First-principles data

Crystal & Symmetry & Case & Theory & Result \\
\hline
tantalum nitride TaN & P-62m & +2% (0001) biaxial strain & PET-OMat-S (machine-learned potential) & energy relative to the unstrained cell 17.92 meV/atom; mean in-plane stress, positive in tension 12.14 GPa \\
BaCaSi4 & C2221 & +1.5% biaxial strain in the (010) plane & SevenNet-0 (machine-learned potential) & energy relative to the unstrained cell 2.347 meV/atom; mean in-plane stress, positive in tension 1.046 GPa \\
hafnium zirconium niobium nitride Hf2Zr3NbN6 & P3m1 & under +1.2% shear between [1-100] and [0001] & PET-OMat-S (machine-learned potential) & energy relative to the unstrained cell 0.579 meV/atom; shear stress 1.330 GPa \\
hafnium titanium tin oxide HfTiSn2O8 & P3m1 & +0.5% uniaxial strain parallel to [0001] & GGA-PBE & energy relative to the unstrained cell 0.105 meV/atom; uniaxial stress, positive in tension 0.274 GPa \\
3C-AlN & - & +1% uniaxial strain parallel to [001] & r²SCAN & energy relative to the unstrained cell 0.650 meV/atom; uniaxial stress, positive in tension 2.034 GPa \\
rubidium lanthanum iridium oxide RbLaIrO4 & I4mm & -1% (100) biaxial strain & MACE-MPA-0 (machine-learned potential) & energy relative to the unstrained cell 2.173 meV/atom; mean in-plane stress, positive in tension -2.416 GPa \\
zirconium platinum sulfide ZrPtS4 & P2/m & -4.5% (100) biaxial strain & PBE+D3(BJ) & energy relative to the unstrained cell 38.85 meV/atom; mean in-plane stress, positive in tension -7.387 GPa \\
hafnium zirconium titanium oxide HfZr2TiO8 & C222 & +2% (001) biaxial strain & r²SCAN & energy relative to the unstrained cell 6.090 meV/atom; mean in-plane stress, positive in tension 3.789 GPa \\
zirconium titanium iodide ZrTiI8 & C2 & -1% (100) biaxial strain & PBE+D3(BJ) & energy relative to the unstrained cell 0.950 meV/atom; mean in-plane stress, positive in tension -0.386 GPa \\
ZnCdSSe & Pmm2 & under biaxial strain of +1.6% in the (001) plane, other dimensions fixed & Stillinger-Weber (force field) & energy relative to the unstrained cell 5.823 meV/atom; mean in-plane stress, positive in tension 2.399 GPa \\
Pb7SeTe6 & C2/m & under biaxial strain of +1.6% in the (001) plane, other dimensions fixed & GFN1-xTB (tight binding) & energy relative to the unstrained cell 9.909 meV/atom; mean in-plane stress, positive in tension 3.252 GPa \\
AuHO2 & - & sheet, +1.5% uniaxial strain along a shortest lattice vector, other dimensions held & PET-OMat-S+D3(BJ) (machine-learned potential) & energy relative to the unstrained cell 2.068 meV/atom; uniaxial stress, positive in tension 1.314 N/m \\
Al2AsSb & P3m1 & -2% (0001) biaxial strain & PET-OMat-S (machine-learned potential) & energy relative to the unstrained cell 8.729 meV/atom; mean in-plane stress, positive in tension -2.621 GPa \\
SiO2 & C2 & -3% uniaxial strain along [010], other dimensions held & BKS (force field) & energy relative to the unstrained cell 5.393 meV/atom; uniaxial stress, positive in tension -3.193 GPa \\
HgO & P3221 & +1.5% uniaxial strain along [1-100], other dimensions held & PBEsol+D3(BJ)-ATM & energy relative to the unstrained cell 0.673 meV/atom; uniaxial stress, positive in tension 0.881 GPa \\
SrNa2GeS4 & I-42m & +3% uniaxial strain parallel to [001] & MACE-MPA-0 (machine-learned potential) & energy relative to the unstrained cell 3.069 meV/atom; uniaxial stress, positive in tension 1.284 GPa \\